crystal  case  theory  remark  D_0 [eV]
the gas-phase dissociation YEt2(OH) → YEt(OH) + C2H5  -  PBE0-D3(BJ)//ωB97X-D3(BJ)  not checked against measurements  2.56
gas-phase dissociation CrO2H(OiPr) → CrO2(OiPr) + H  -  CCSD(T)//ωB97X-D3(BJ)  not checked against measurements; some of this molecule's thresholds have a large triples correction; spin-contaminated  2.61
the gas-phase dissociation Mo(NCMe)2 → Mo(NCMe) + MeCN  NCMe: acetonitrile  B2GP-PLYP-D3(BJ)//ωB97X-D3(BJ)  not checked against measurements  1.95
Cl atom loss from gaseous MoO2Cl2(AsH3) to form MoO2Cl(AsH3)  -  CCSD(T)//ωB97X-D3(BJ)  not checked against measurements; some of this molecule's thresholds have a large triples correction  3.43